Calculated properties

HSE06 hybrid DFT run on LiAc2PdO6 (P21/c) finished: theoretical minimum direct band gap = 0.61 eV